Calculated properties

At the Boltzmann equation in the hybrid HSE06 level, SrGaP (strontium gallium phosphide) [No. 63] (temperature: 300, grain: 20) (remark: without scattering by electrons; metallic, and in good metals electrons carry most of the heat; the lattice part leaves out scattering by electrons, so may be too high) shows a mean lattice thermal conductivity at 300 K by the Boltzmann equation in HSE06 of 5.85 W/(m K), a lattice thermal conductivity in its worst direction at 300 K by the Boltzmann equation in HSE06 of 4.21 W/(m K), a ratio of the best direction's lattice thermal conductivity to the worst's at 300 K by the Boltzmann equation in HSE06 of 1.59 and a mean lattice thermal conductivity in HSE06 at 300 K in grains of 20 nm of 2.33 W/(m K). Experiment gives Cu2ZnGeSe4 (phase not stated) a thermal conductivity of 3.21 W/(m K) (300 K). At the Boltzmann equation in the hybrid HSE06 level, stannite CZGSe (temperature: 300) shows a mean lattice thermal conductivity at 300 K by the Boltzmann equation in HSE06 of 5.85 W/(m K), a lattice thermal conductivity in its worst direction at 300 K by the Boltzmann equation in HSE06 of 5.35 W/(m K), a ratio of the best direction's lattice thermal conductivity to the worst's at 300 K by the Boltzmann equation in HSE06 of 1.14, a mean width of the phonons, as a share of their frequency, at 300 K by the Boltzmann equation in HSE06 of 2.50 % and a share of the lattice thermal conductivity that is tunnelling between modes at 300 K by the Boltzmann equation in HSE06 of 2.00 %. At the Boltzmann equation in the hybrid HSE06 level, Sc₂SnTe₄ (scandium tin telluride) [No. 12] (temperature: 300) (remark: k-mesh untested) shows a mean lattice thermal conductivity at 300 K by the Boltzmann equation in HSE06 of 1.09 W/(m K), a lattice thermal conductivity in its worst direction at 300 K by the Boltzmann equation in HSE06 of 0.85 W/(m K) and a ratio of the best direction's lattice thermal conductivity to the worst's at 300 K by the Boltzmann equation in HSE06 of 1.61. At the Boltzmann equation in the hybrid HSE06 level, tetragonal PbVO₃ (temperature: 300) (remark: without scattering by spins) shows a mean lattice thermal conductivity at 300 K by the Boltzmann equation in HSE06 of 10.93 W/(m K), a lattice thermal conductivity in its worst direction at 300 K by the Boltzmann equation in HSE06 of 6.79 W/(m K) and a ratio of the best direction's lattice thermal conductivity to the worst's at 300 K by the Boltzmann equation in HSE06 of 1.91. According to Boltzmann equation in the hybrid HSE06, Cu₂CdGeSeS₃ [No. 8] (temperature: 300) has a mean lattice thermal conductivity at 300 K by the Boltzmann equation in HSE06 of 4.41 W/(m K), a lattice thermal conductivity in its worst direction at 300 K by the Boltzmann equation in HSE06 of 3.73 W/(m K), a ratio of the best direction's lattice thermal conductivity to the worst's at 300 K by the Boltzmann equation in HSE06 of 1.32, a mean width of the phonons, as a share of their frequency, at 300 K by the Boltzmann equation in HSE06 of 3.18 % and a share of the lattice thermal conductivity that is tunnelling between modes at 300 K by the Boltzmann equation in HSE06 of 2.66 %. According to Boltzmann equation in the hybrid HSE06, γ-lithium metaborate (temperature: 300) has a mean lattice thermal conductivity at 300 K by the Boltzmann equation in HSE06 of 36.65 W/(m K), a lattice thermal conductivity in its worst direction at 300 K by the Boltzmann equation in HSE06 of 35.84 W/(m K), a ratio of the best direction's lattice thermal conductivity to the worst's at 300 K by the Boltzmann equation in HSE06 of 1.07, a mean width of the phonons, as a share of their frequency, at 300 K by the Boltzmann equation in HSE06 of 0.80 % and a share of the lattice thermal conductivity that is tunnelling between modes at 300 K by the Boltzmann equation in HSE06 of 1.00 %. According to Boltzmann equation in the hybrid HSE06, Ba₂Hf₇O₁₆ (barium hafnium oxide) [No. 148] (temperature: 300) has a mean lattice thermal conductivity at 300 K by the Boltzmann equation in HSE06 of 4.62 W/(m K), a lattice thermal conductivity in its worst direction at 300 K by the Boltzmann equation in HSE06 of 3.99 W/(m K), a ratio of the best direction's lattice thermal conductivity to the worst's at 300 K by the Boltzmann equation in HSE06 of 1.48, a mean width of the phonons, as a share of their frequency, at 300 K by the Boltzmann equation in HSE06 of 2.74 % and a share of the lattice thermal conductivity that is tunnelling between modes at 300 K by the Boltzmann equation in HSE06 of 14.29 %. According to Boltzmann equation in the hybrid HSE06, Sr₆ScAl(BO₃)₆ [No. 148] (temperature: 300) has a mean lattice thermal conductivity at 300 K by the Boltzmann equation in HSE06 of 2.44 W/(m K), a lattice thermal conductivity in its worst direction at 300 K by the Boltzmann equation in HSE06 of 2.17 W/(m K), a ratio of the best direction's lattice thermal conductivity to the worst's at 300 K by the Boltzmann equation in HSE06 of 1.36, a mean width of the phonons, as a share of their frequency, at 300 K by the Boltzmann equation in HSE06 of 2.33 % and a share of the lattice thermal conductivity that is tunnelling between modes at 300 K by the Boltzmann equation in HSE06 of 17.44 %. According to Boltzmann equation in the hybrid HSE06, Al2SnO4F2 [Pnma] (temperature: 300) has a mean lattice thermal conductivity at 300 K by the Boltzmann equation in HSE06 of 8.64 W/(m K), a lattice thermal conductivity in its worst direction at 300 K by the Boltzmann equation in HSE06 of 8.34 W/(m K), a ratio of the best direction's lattice thermal conductivity to the worst's at 300 K by the Boltzmann equation in HSE06 of 1.10, a mean width of the phonons, as a share of their frequency, at 300 K by the Boltzmann equation in HSE06 of 1.19 % and a share of the lattice thermal conductivity that is tunnelling between modes at 300 K by the Boltzmann equation in HSE06 of 6.27 %. According to Boltzmann equation in the hybrid HSE06, Ga₂AlAsSe₃ [No. 8] (temperature: 300) has a mean lattice thermal conductivity at 300 K by the Boltzmann equation in HSE06 of 9.39 W/(m K), a lattice thermal conductivity in its worst direction at 300 K by the Boltzmann equation in HSE06 of 5.78 W/(m K), a ratio of the best direction's lattice thermal conductivity to the worst's at 300 K by the Boltzmann equation in HSE06 of 2.45, a mean width of the phonons, as a share of their frequency, at 300 K by the Boltzmann equation in HSE06 of 0.70 % and a share of the lattice thermal conductivity that is tunnelling between modes at 300 K by the Boltzmann equation in HSE06 of 0.00 %. Measurements on ZnGa2O4 (Fd-3m) find a thermal conductivity of 22.13 W/(m K) (spinel, single crystal, 298 K). At the Boltzmann equation in the hybrid HSE06 level, spinel zinc gallium oxide (temperature: 300) shows a mean lattice thermal conductivity at 300 K by the Boltzmann equation in HSE06 of 23.43 W/(m K), a lattice thermal conductivity in its worst direction at 300 K by the Boltzmann equation in HSE06 of 23.43 W/(m K), a ratio of the best direction's lattice thermal conductivity to the worst's at 300 K by the Boltzmann equation in HSE06 of 1.00, a mean width of the phonons, as a share of their frequency, at 300 K by the Boltzmann equation in HSE06 of 1.59 % and a share of the lattice thermal conductivity that is tunnelling between modes at 300 K by the Boltzmann equation in HSE06 of 3.15 %. At the Boltzmann equation in the hybrid HSE06 level, ZnBe₃Te₄ (zinc beryllium telluride) [No. 121] (temperature: 300) shows a mean lattice thermal conductivity at 300 K by the Boltzmann equation in HSE06 of 22.83 W/(m K), a lattice thermal conductivity in HSE06 at 300 K in the worst direction of 21.43 W/(m K), a ratio of the best direction's lattice thermal conductivity to the worst's at 300 K by the Boltzmann equation in HSE06 of 1.10, a mean width of the phonons, as a share of their frequency, at 300 K by the Boltzmann equation in HSE06 of 0.41 % and a share of the lattice thermal conductivity that is tunnelling between modes at 300 K by the Boltzmann equation in HSE06 of 0.36 %. According to Boltzmann equation in the hybrid HSE06, BaHfSi3O9 [P-6c2] (temperature: 300) has a mean lattice thermal conductivity at 300 K by the Boltzmann equation in HSE06 of 2.60 W/(m K), a lattice thermal conductivity in its worst direction at 300 K by the Boltzmann equation in HSE06 of 2.15 W/(m K), a ratio of the best direction's lattice thermal conductivity to the worst's at 300 K by the Boltzmann equation in HSE06 of 1.64, a mean width of the phonons, as a share of their frequency, at 300 K by the Boltzmann equation in HSE06 of 1.72 % and a share of the lattice thermal conductivity that is tunnelling between modes at 300 K by the Boltzmann equation in HSE06 of 10.45 %. According to Boltzmann equation in the hybrid HSE06, CuGeAsS [No. 31] (temperature: 300) has a mean lattice thermal conductivity at 300 K by the Boltzmann equation in HSE06 of 8.46 W/(m K), a lattice thermal conductivity in its worst direction at 300 K by the Boltzmann equation in HSE06 of 7.47 W/(m K), a ratio of the best direction's lattice thermal conductivity to the worst's at 300 K by the Boltzmann equation in HSE06 of 1.30, a mean width of the phonons, as a share of their frequency, in HSE06 at 300 K of 2.0 % and a share of the lattice thermal conductivity that is tunnelling between modes at 300 K by the Boltzmann equation in HSE06 of 1.32 %. Experimentally, Al2TiO5 (Cmcm) has a thermal conductivity of 2 W/(m K) (tialite, ceramic, sintered at 1500 C, density only 2.9-3.0 g/cm3). According to Boltzmann equation in the hybrid HSE06, β-aluminium titanate (temperature: 300) has a mean lattice thermal conductivity at 300 K by the Boltzmann equation in HSE06 of 11.43 W/(m K), a lattice thermal conductivity in its worst direction at 300 K by the Boltzmann equation in HSE06 of 10.35 W/(m K), a mean width of the phonons, as a share of their frequency, at 300 K by the Boltzmann equation in HSE06 of 2.80 % and a share of the lattice thermal conductivity that is tunnelling between modes at 300 K by the Boltzmann equation in HSE06 of 8.00 %. At the Boltzmann equation in the hybrid HSE06 level, ordered Hg₀.₅Cd₀.₅Te₀.₅Se₀.₅ [No. 160] (temperature: 300) (remark: k-mesh untested) shows a mean lattice thermal conductivity at 300 K by the Boltzmann equation in HSE06 of 1.91 W/(m K), a lattice thermal conductivity in its worst direction at 300 K by the Boltzmann equation in HSE06 of 1.70 W/(m K) and a ratio of the best direction's lattice thermal conductivity to the worst's at 300 K by the Boltzmann equation in HSE06 of 1.19.